r2SCAN gives ordered RhGe0.5Si0.5 (Pmn2_1) a (ρλ)_max (worst transport axis) of 71.7 ×10⁻¹⁶ Ω m².
r2SCAN predicts that SrLa2Au (P4mm) has a (ρλ)_max (worst transport axis) of 33.3 ×10⁻¹⁶ Ω m² and a current spin polarisation P of -8 %.
r2SCAN predicts that Nb7Co6 mu phase has a (ρλ)_max (worst transport axis) of 21.1 ×10⁻¹⁶ Ω m².
r2SCAN gives Y2Cr4Ga3C3 (C2/c) a (ρλ)_max (worst transport axis) of 62.1 ×10⁻¹⁶ Ω m².
r2SCAN predicts that Ti4Pd3Pt (Pmmm) has a (ρλ)_max (worst transport axis) of 9.95 ×10⁻¹⁶ Ω m² and a current spin polarisation P of 1 %.
r2SCAN gives Sr3In7Ga2 (Cmmm) a (ρλ)_max (worst transport axis) of 30.8 ×10⁻¹⁶ Ω m².
r2SCAN predicts that La6IrIn2 (P-62m) has a (ρλ)_max (worst transport axis) of 43.4 ×10⁻¹⁶ Ω m² and a current spin polarisation P of 29 %.
r2SCAN predicts that SrMg2AuGe (I4mm) has a (ρλ)_max (worst transport axis) of 21.3 ×10⁻¹⁶ Ω m².
r2SCAN predicts that LiDySn (P63mc) has a (ρλ)_max (worst transport axis) of 72.3 ×10⁻¹⁶ Ω m².
r2SCAN predicts that YMg2Au2Zn2 (R-3m) has a (ρλ)_max (worst transport axis) of 19.5 ×10⁻¹⁶ Ω m².
r2SCAN predicts that Ba2AgIn3Al4 (P-4m2) has a (ρλ)_max (worst transport axis) of 48.0 ×10⁻¹⁶ Ω m².
r2SCAN predicts that BaSr2RuO6 (P2_1/c) has a (ρλ)_max (worst transport axis) of 245 ×10⁻¹⁶ Ω m² and a current spin polarisation P of 100 %.
r2SCAN gives Nb2PdSe5 (C2/m) a (ρλ)_max (worst transport axis) of 111 ×10⁻¹⁶ Ω m².
r2SCAN predicts that Mg2Pt5Sb (Pbam) has a (ρλ)_max (worst transport axis) of 19.3 ×10⁻¹⁶ Ω m².
r2SCAN gives Ca3MoN3 (P6_3/m) a (ρλ)_max (worst transport axis) of 85.7 ×10⁻¹⁶ Ω m² and a current spin polarisation P of 64 %.
r²SCAN+rVV10 gives Ca8Bi5As (I-4) a (ρλ)_max (worst transport axis) of 46.1 ×10⁻¹⁶ Ω m².
r2SCAN gives Sc2Mn3Co (C2/m) a (ρλ)_max (worst transport axis) of 20.5 ×10⁻¹⁶ Ω m² and a current spin polarisation P of 15 %.
r2SCAN gives Sc2Ni3Ge5 (Cmc2_1) a (ρλ)_max (worst transport axis) of 76.8 ×10⁻¹⁶ Ω m².
r2SCAN predicts that Pd6P (P2_1/c) has a (ρλ)_max (worst transport axis) of 20.0 ×10⁻¹⁶ Ω m².
r2SCAN predicts that Y2Co5Ni12 (R-3m) has a (ρλ)_max (worst transport axis) of 15.6 ×10⁻¹⁶ Ω m² and a current spin polarisation P of 72 %.
r2SCAN predicts that Ba2ZnSi2 (C2/m) has a (ρλ)_max (worst transport axis) of 81.4 ×10⁻¹⁶ Ω m² and a current spin polarisation P of 5 %.
r2SCAN predicts that Nb2RhAu (P4/mmm) has a (ρλ)_max (worst transport axis) of 11.4 ×10⁻¹⁶ Ω m².
r2SCAN predicts that Sc4RhAl3 (P4/mmm) has a (ρλ)_max (worst transport axis) of 31.9 ×10⁻¹⁶ Ω m².
r2SCAN predicts that Cr2Fe3Rh4 (C2/m) has a (ρλ)_max (worst transport axis) of 15.9 ×10⁻¹⁶ Ω m² and a current spin polarisation P of 25 %.